Calculated properties

HfO2(001) (monoclinic, aminated, 3.8 bridging NH2 + 3.8 bridging OH per nm²), surface Hf atom (bonded to 5 O and N, and to O of the adsorbate; 1.2 Å below the adsorbate-free surface's top heavy atom) beside intact adsorbed iPrOH, θ = 0.95 nm⁻²
functional: r²SCAN ΔSCF on r²SCAN+rVV10 geometries
remark: its lab check passed, but had no case like this; the surface is metastable, as it has a lower form; its calibration, in a metal, may not carry over; less sure for a transition metal in a compound
E_B(Hf 4f7/2) (adsorbate-free surface E_vac = 0, calibrated to one experimental line): 20.65 eV

Cr-doped rocksalt GaN with 16.7% of the cation sites substituted, fully relaxed Ga40Cr8N48 supercell, one special quasi-random structure
functional: HSE06 on r²SCAN+rVV10 geometries
remark: the same calculation in r2SCAN+rVV10 missed its lab check; an electronic state is unsure
E − E_wz: 544.2 meV per formula unit

MgAl2O4 spinel (Fd-3m), Ce on Mg's site
functional: HSE06
remark: less sure for a partly filled d or f shell; the host's gap may be too narrow; not checked against measurements
(2+/+) defect level above the top of the valence band: 2.62 eV
(2+/+) defect level below the bottom of the conduction band: 4.56 eV
(+/0) defect level above the top of the valence band: 6.95 eV
(+/0) defect level below the bottom of the conduction band: 0.23 eV

wurtzite AlN (P63mc), As on Al's site, neutral
functional: HSE06 (partly with r²SCAN force constants) + T-matrix
remark: not checked against measurements
lowest resonant phonon-scattering frequency, sharp or broad, from the scattering phase shifts: 3.5 THz

reaction Ni(tmeda)Cl2* → NiCl2* + tmeda* on Al/Ni-terminated NiAl(110) precovered with 5.5 C2H5 per nm², 1.64 nm² cell, tmeda: tetramethylethylenediamine
functional: r²SCAN+rVV10//rev-vdW-DF2
remark: the same calculation in rev-vdW-DF2 missed its lab check on clean surfaces' barriers; the layer has a lower arrangement that the search missed; the search may have missed a lower arrangement of the layer; DFT didn't follow the whole path; may be bound too weakly, as this method favours another spin
activation energy from the adsorbed reactant: 0.76 eV

InP (F-43m), Cu on In's site at the P core of the Lomer edge dislocation, Burgers vector 1/2⟨110⟩, line along ⟨110⟩, glide plane (001), core structure: 5/7 ring, one defect per 16.7 Å of line
functional: r²SCAN
remark: not checked against measurements; the crystal between the cell's cores is strongly sheared
(0/-1) transition level above the bulk valence band maximum for the defect in bulk material: 0.20 eV
(-1/-2) transition level above the bulk valence band maximum for the defect in bulk material: 0.51 eV

a bilayer of ZrSSe (S-Zr-Se from the bottom) on ZrS2 in AbC BaC stacking, sites lettered from the bottom, anions in capitals, strained to a common lattice
functional: optB86b-vdW
remark: not checked against measurements; sensitive to the choice of valence shells
total energy minus that of the AbC AcB-stacked structure: -1.08 meV per unit cell
interlayer distance between facing atomic planes: 2.993 Å

prereaction complex for the ligand exchange YCl3(g) + SiH(CH3)3(g) → YHCl2(g) + SiCl(CH3)3(g), singlet state
functional: r²SCAN-D4//ωB97X-D3(BJ)
remark: not checked against measurements
enthalpy at 298 K with respect to the infinitely separated reactants: -65.9 kJ mol⁻¹

substoichiometric polar Pca2_1 Hf0.5Zr0.5O2 with uncompensated oxygen vacancies occupying 1.56% of the O sublattice, (111) film, biaxial strain ε = 0%, one Hf16Zr16O63 quasirandom cell, lowest-lying unconstrained +P to −P path found, 32 f.u.
functional: LDA
remark: not checked against measurements; a path that begins at a vacancy wasn't tried
ferroelectric switching barrier: 52.9 meV per formula unit

In-Ga-Zn oxide (amorphous, 1:2:1 metal atomic ratio), Ga atom (neighbours O at 1.83, 1.88 and 1.94 Å; nearest metal Zn at 2.96 Å; 1.9 Å from the defect) with the most spin in its sphere at an O vacancy (charge +1; the missing O was bonded to 3 Ga; nearest metals Ga at 1.8 Å, Ga at 1.9 Å, Ga at 2.2 Å, Zn at 2.8 Å and Ga at 3.5 Å)
functional: r²SCAN
remark: not checked against measurements; a learned potential made the glass; this method's Ga and In couplings were 30 to 70% too small in two measured radicals; the isotropic part lacks core polarization; this form is never the stable one in HSE06
⁶⁹Ga isotropic HFC constant: 2622 MHz
⁶⁹Ga principal HFCC (smallest in magnitude): 2541 MHz
intermediate-magnitude principal value of the ⁶⁹Ga hyperfine tensor: 2545 MHz
principal value of A(⁶⁹Ga) with the largest magnitude: 2779 MHz

polar orthorhombic (Pca21) Hf0.5Zr0.5O2 with uncompensated vacancies on 3.12% of the O sites, (001) film at -2% biaxial strain, one quasi-random Hf16Zr16O62 cell
functional: LDA
remark: not checked against measurements
⟨ε^S⟩, static relative permittivity: 21.7
low-frequency dielectric constant along the growth direction at constant strain: 22.5
orientationally averaged ε_∞: 5.83
ε_aa(0) at fixed strain, a being the long axis: 19.3
constant-strain static dielectric constant, b-axis component: 23.2
static relative permittivity ε_r along the polar c-axis at constant strain: 22.5

MoOCl3 on C2H5-precovered Mo(110) (3.6 C2H5/nm²), supercell area of 1.12 nm²
functional: r²SCAN+rVV10//rev-vdW-DF2
remark: the same calculation in rev-vdW-DF2 missed its lab check on clean surfaces; it may split as it lands; an adsorbed state may be short-lived
adsorption energy difference from the bare surface (positive if weaker): 1.02 eV

(50-53) twin grain boundary in WC-structured TaN
functional: PBEsol + Landauer transport
remark: the same calculation in r2SCAN missed its lab check on pure metals' clean boundaries; a lower structure may exist; sensitive to the cell, as the crystal has few channels
area-normalized resistance: 78.1 fΩ m²
mean electron reflectivity: 77.1 %
Landauer G/A: 0.009876 ×10¹⁵ S/m²

first intermediate in the aqueous cleavage of the Si-Si bond of Si(OH)-Si at a corner of a ten-atom cage cut from silicon and capped with H, as on a (111) face (a cluster model of silicon) by F⁻ with NH4⁺, 3 further explicit waters, etchant at 1 mol/L, its parts already together, associative path; at this point: adduct
functional: ωB97M-V/SMD//B3LYP-D4
Wiberg index of the scissile Si–Si bond to the leaving group: 0.74
central Si atomic charge (IAO): 0.82 e
leaving Si atom charge (IAO): 0.02 e
Wiberg bond index of the newly formed Si–F bond: 0.35

uncharged 180° domain wall in an SnS-type monolayer of Ge2STe (Ge and S above, Ge and Te below), started on a row with a lower metal, two walls per 6 cells
functional: LDA
remark: not checked against measurements; the wall may be at a saddle, and functionals differ widely
domain wall energy (negative if stripe domains are favored): 48.75 meV/Å
maximum polar displacement within a domain as a fraction of the single-domain value: 0.88

reaction PH* → H* + P* on Al/Cu-terminated θ-CuAl2(101)
functional: RPBE//rev-vdW-DF2
remark: not checked against measurements
surface reaction energy ΔE, each adsorbate in its own cell: -0.25 eV

rutile TiO2 (P42/mnm), Co on Ti's site, charge +1, spin 1, about C1 symmetry, nucleus: O with 3 Ti at 1.90 to 2.02 Å, 2.83 Å from the atom with the most spin
functional: r²SCAN on HSE06 geometries
remark: this charge is never the stable one; the sign means little, as η is near 1
oxygen-17 quadrupole coupling constant (QCC): 1.35 MHz

vacuum-separated Hf0.5Zr0.5O2 (101) slab containing 8 cation planes and constructed from the non-centrosymmetric orthorhombic structure (space group Pca2_1), polar axis c, Hf and Zr in alternate planes, with 1 × (3 O replaced by 2 N) on each face per 37 Å² cell, faces named by its polarization as cut
functional: r²SCAN+rVV10
remark: not checked against measurements; the film left that phase as it relaxed, and what it became depends on the search
average metal–oxygen bond distance for O bonded to 3 cations at the positively poled surface: 2.14 Å
average Bader charge on O atoms bonded to 3 cations at the positively polarized surface: -1.33 e

beta-silicon nitride (P6_3/m, no. 176), Zn_Si, 1×10^20 uncharged defects per cm³, each with 2 unpaired electrons
functional: r²SCAN + T-matrix and Boltzmann transport
remark: this method missed its lab check; leaves out scattering by the defect's spin or reorientation; this method makes the pure crystal's conductivity far too high; the force constants are rough; sensitive to a small gap between the defect's levels
mean rate of pure mass-difference scattering of phonons by defects at 2 THz: 0.25 ns⁻¹
mean rate of pure mass-difference scattering of phonons by defects at 3 THz: 2.0 ns⁻¹
mean rate of pure mass-difference scattering of phonons by defects at 4 THz: 5.9 ns⁻¹
mean rate of pure mass-difference scattering of phonons by defects at 6 THz: 58 ns⁻¹
mean rate of pure mass-difference scattering of phonons by defects at 8 THz: 65 ns⁻¹
mean rate of pure mass-difference scattering of phonons by defects at 12 THz: 45 ns⁻¹

C (Fd-3m), Al on C's site next to a vacancy of C, charge -1, spin 1, about D3d symmetry, nucleus: C with 4 C at 1.52 to 1.55 Å, 1.52 Å from the atom with the most spin, mean of 6 alike
functional: DD-PBE0 on HSE06 geometries
¹³C Fermi contact term a: -4.15 MHz
b(¹³C) (where A∥ = a + 2b): 0.43 MHz
Voronoi atomic spin population ρ: -0.001 electrons

reaction Hf(cyclo[CCHCHCHCH])CpCl* → Hf(cyclo[CCHCHCHCH])(Cp)* + Cl* on Hf/N-terminated HfN(100)
functional: rev-vdW-DF2
remark: this method puts whole depositions too far uphill
surface reaction energy ΔE, each adsorbate in its own cell: 0.40 eV

reaction step from RhCl(PF3)2* and BH2* to Rh(PF3)2* and BH2Cl* on the Rh(211) facet
functional: RPBE//rev-vdW-DF2
remark: a bond is so stretched that an adsorbate may be little more than its pieces; the barrier may be far too high, as the path may not begin at the reactant's lowest pose; the path may not begin at the reactant's pose; no saddle, as the path falls straight to the products
energy barrier of the proposed pathway from the isolated adsorbed reactants: 0.80 eV

gaseous CoMe2, name: dimethylcobalt
functional: binary-encounter-Bethe (BEB) theory on G0W0 levels//ωB97X-D3(BJ)
remark: not checked against measurements
total cross section for ionization by electron impact at 10 eV: 0.141 Å²
total cross section for ionization by electron impact at 12 eV: 0.587 Å²
total cross section for ionization by electron impact at 15 eV: 1.72 Å²
total cross section for ionization by electron impact at 20 eV: 3.84 Å²
total cross section for ionization by electron impact at 30 eV: 6.84 Å²
total cross section for ionization by electron impact at 50 eV: 9.40 Å²

compacted amorphous SiO2, reaction Si-O + NH3 → Si-NH2 + H-O of one molecule with one Si-O bond, single reaction site picked for a low TS: breaking bond 1.65 Å, first shell of attacked Si 4 O, first shell of leaving O 2 Si, angle at leaving atom 123°
functional: r²SCAN+rVV10
remark: barely checked against measurements; the glass is a bond-switching model; probably about 0.2 eV too low, to judge by coupled cluster on molecules
energy of the transition state with respect to the separated reactants (free molecule and glass): 0.24 eV
energy barrier relative to the most stable pre-reaction complex at the bond: 0.87 eV

single Ir adatom on monolayer h-BN under 1.5% of biaxial tension
functional: transition-state theory on PBEsol
remark: the same calculation in r2SCAN+rVV10 missed its lab check on barriers; functionals disagree on its spin; the prefactor is assumed, and may be tenfold off
adatom hop rate per path along the easy diffusion direction at 25 °C: 3.1e+07 s⁻¹
adatom hop rate per path along the easy diffusion direction at 100 °C: 4.5e+08 s⁻¹
adatom hop rate per path along the easy diffusion direction at 250 °C: 1e+10 s⁻¹
adatom hop rate per path along the easy diffusion direction at 400 °C: 6.3e+10 s⁻¹

LaAlO3 (amorphous), one N2 molecule, lowest-energy site in one cell, centered 2.5 Å from the nearest atom of the pristine glass, shortest contact N–O 2.54 Å
functional: r²SCAN on r²SCAN+rVV10 geometries
remark: not checked against measurements; a learned potential made the glass
binding energy of the dissolved species in the host (free gas as zero, negative if bound): 0.90 eV

Si0.5Ge0.5(100)-(2×1), with one H on each dimer atom, then modified (H replaced by F: 0.8 per nm²), recoil ejection of SiF from the surface, kick along the outward normal to the group SiF as a whole, which has 2 Si-Si and 1 Si-Ge bonds to the surface and whose Si lies 1.57 Å below the highest atom, 1.22 nm² cell at 0 K
functional: RPBE on r²SCAN geometries
remark: not checked against measurements
frozen-fragment dissociation energy for loss of neutral SiF: 5.48 eV

short-circuited Hf/wz-Zn0.67Mg0.33O/Hf heterostructure with all layers (0001)-oriented, single-domain film 8 cation planes thick, less abundant cation ordered in zigzag chains, hexagonal close-packed hafnium strained to match the film
functional: r²SCAN+rVV10
remark: not checked against measurements; an interface reacted; a band edge is near the Fermi level in r2SCAN+rVV10, so carriers may spill into the film
out-of-plane polarisation at the film centre normalised to the bulk value: 100 %

beta-gallium oxide (C2/m, no. 12), Mn_Ga, octahedral Ga site, charge state +1, 3 unpaired electrons, no free-carrier scattering, 1×10²⁰ cm⁻³, direction-averaged
functional: r²SCAN + T-matrix and Boltzmann transport
remark: this method missed its lab check on dopants that give free carriers; the defect's scattering is probably a little low; leaves out scattering by the defect's spin or reorientation
phononic thermal conductivity k_ph at 200 K: 29.4 W/mK
phononic thermal conductivity k_ph at 400 K: 12.9 W/mK
phononic thermal conductivity k_ph at 600 K: 8.39 W/mK

amorphous In-Zn oxide (In:Zn = 2:1), In atom (bonded to 5 O; 3.70 Å from the defect) at interstitial H (charge -1; as H on metal; nearest metals In at 1.8 Å, In at 2.0 Å, Zn at 2.9 Å, Zn at 3.1 Å and In at 3.4 Å)
functional: HSE06 on r²SCAN geometries
remark: such values missed their lab check, which had only other elements; a learned potential made the glass; usually not the lowest form at this charge
¹¹⁵In NMR quadrupolar coupling parameter C_Q: -318 MHz

zincblende zinc sulfide (F-43m, no. 216), Cl_S-Ag_Zn, charge 0, atom: S with 3 Zn at 2.28 to 2.30 Å and 1 Ag at 2.44 Å, 2.4 Å from the defect
functional: PBEsol ΔSCF on r²SCAN geometries
remark: such values missed their lab check, which had only other elements
S 2p BE shift vs. pristine crystal: -0.37 eV

GaN with Si3N4 films on its polar faces, N atom (bonded to 3 Si at 1.68 to 1.81 Å; 2.8 Å from the defect's centre; 5.1 Å into the amorphous Si3N4 from the interface at the Ga face (0001) of GaN) at an N dangling bond (backed by two Si) (charge -1; 3.2 Å into the amorphous Si3N4 from the interface at the Ga face (0001) of GaN) in a stack
functional: PBEsol ΔSCF on HSE06 geometries
remark: atoms' shifts narrowly missed their lab check; one small model of the interface; the defect has rebonded away from its first site
N 1s CLS vs. the same atom with the defect absent: -0.28 eV
initial-state N 1s binding energy shift relative to the same atom in the defect-free structure: -0.32 eV
final-state (screening) contribution to the N 1s binding energy shift relative to the same atom in the defect-free structure: 0.04 eV